LAK on r2SCAN geometries gives an In atom (neighbours O at 2.07, 2.09, 2.13, 2.14 and 2.24 Å; nearest metal In at 3.01 Å; 5.65 Å from the defect) at an O vacancy (charge +1; the missing O was bonded to 3 In; nearest metals In at 1.9 Å, In at 2.0 Å, In at 2.6 Å, Ga at 2.9 Å and In at 3.1 Å) in low-density amorphous InGaZnO4 (5.53 g/cm³) (remark: a learned potential made the glass; this form is never the stable one in HSE06) a s-projected atomic spin population (PAW sphere) of 0.001 electrons, an atomic p spin population (PAW sphere) of 0.000 electrons and a n_d↑ − n_d↓ in the atom's PAW sphere of 0.001 electrons.

HSE06 on r2SCAN geometries predicts that a Zn atom (neighbours O at 2.03, 2.04, 2.04 and 2.27 Å; nearest metal Zn at 2.89 Å; 2.03 Å from the defect) at an O vacancy (charge +1; the missing O was bonded to 1 Ga and 3 Zn; nearest metals Zn at 1.7 Å, Zn at 2.0 Å, Zn at 2.6 Å, Ga at 2.7 Å and Ga at 3.4 Å) in amorphous In-Ga-Zn oxide (In:Ga:Zn = 1:3:6) (remark: a learned potential made the glass; this form is never the stable one in HSE06) has a s-projected atomic spin population (PAW sphere) of 0.030 electrons, an atomic p spin population (PAW sphere) of 0.023 electrons and a n_d↑ − n_d↓ in the atom's PAW sphere of 0.009 electrons.